Formula, Method, Modulus of rigidity (G) [GPa], E-modulus [GPa]
alpha2-GaTi3, r2SCAN, 57.5, 148